DFT results

r2SCAN on r2SCAN+rVV10 geometries gives a surface O atom (bonded to 4 La; 0.8 Å below the adsorbate-free surface's top heavy atom) beside reacted HF (split into F (on La) and H (on O)) on clean h-La2O3(0001) surface (coverage 0.83 per nm²) (remark: other products may be lower; a little less sure, as it converged slowly) a Bader charge of O (with the core hole, counting its charge) of -0.84 e.